DFT results

BaTeI (Immm, orthorhombic), (010)-oriented surface, film 16.2 angstroms in thickness / hybrid DFT (HSE06) / surface energy γ 0.1 J/m2
NbRu2RhAl2 (P4mm, tetragonal), (110)-oriented surface, film 4.3 angstroms in thickness / GAM / work function Φ 4.4 eV